Calculated properties

r²SCAN gives Sc at the Σ5 (210)[001] symmetric tilt boundary in body-centred cubic Mo (Mo-site substitution, solute areal density 1.13 nm⁻²) a shortest Sc-Mo distance of 2.84 Å, a Bader charge of the Sc solute of 1.47 e and an expansion normal to the boundary, relative to the clean one of 0.03 Å.